Task: estimate the r2SCAN+rVV10 with HSE06 band edges result for TiAl(101) on InTaO4(−111) (wolframite structure).
Answer: electron barrier 1.20 eV